MACE-MPA-0 (machine-learned potential) predicts that Na4Cl3F [Pm-3m] (remark: doubtful: the cell and its end members may not have kept one structure) has an energy of mixing from NaF and NaCl in the Fm-3m structure of 70.06 meV/atom.